Compound	Space group	Case	Theory	Remark	Transverse sound velocity vt of the polycrystalline aggregate [km s⁻¹]	ΘD (elastic) [K]
Sn₅GaMn₆Zr	P6̄m2	-	GGA-PBEsol	-	3.173	413.6
Pb₃S₂Te	C2/m	ordered C2/m structure	PET-OMat-S (machine-learned potential)	-	1.735	185.9
AlZnSc₂	P4/mmm	-	HSE12	-	3.754	463.8
HfSiGe₂O₈	C2/m	-	GGA-PBEsol	-	4.397	683.0
PtSrSbAs	P1̄	-	PET-OMAD-S (machine-learned potential)	-	1.608	187.2
Al₂CuIr₂MnZr₂	Fmm2	-	PET-OMat-S (machine-learned potential)	-	2.542	341.1
Ti4Ru3Cu	Fmmm	-	PET-OMAD-S (machine-learned potential)	-	3.009	415.4
Ni₂Au₃Sr	P6/mmm	-	GGA-PBEsol	-	2.058	262.1
Mn3PtN	P-4m2	-	GGA-PBEsol	-	3.080	454.3
Pd₅MnIn₄	P4/mmm	-	r²SCAN	not the ground state	1.806	236.5
Tl₂Li₂SiS₆	Cc	-	GGA-PBEsol	-	1.869	220.3
Lu2TeS	P63/mmc	-	GGA-PBEsol	-	2.286	270.0
CuLiNaF₆	P3̄1c	-	SevenNet-0 (machine-learned potential)	-	2.095	302.2
Ti2Nb2CrN5	R3m	-	MACE-MPA-0 (machine-learned potential)	-	4.161	645.9
CaLaAlSn	Amm2	-	r²SCAN	-	2.590	274.4
Ca2CdTe3	Immm	on the lattice of Ca2MgTe3	GGA-PBEsol	-	2.077	223.4